DFT results

Within r²SCAN+rVV10, a single N adatom on Re(0001) is found to have a nearest-neighbour distance to Re at the saddle point for the most facile hop of 1.88 Å, a height above the topmost atom of the clean surface at the saddle point of the lowest-barrier hop of 1.21 Å, an atoms-in-molecules (AIM) charge at the saddle point of the minimum-barrier hop of -1.12 e and a size of the adatom's Hirshfeld spin moment at the activated state of the easiest hop of 0.00 μ_B.